According to PET-OMat-S (machine-learned potential), a neutral C vacancy (V_C) (next to 4 Ti and 2 W) in WTi3C2 (space group Ima2, #46) (24-atom supercell, referenced to the pure elements) has an energy of formation of 2.49 eV.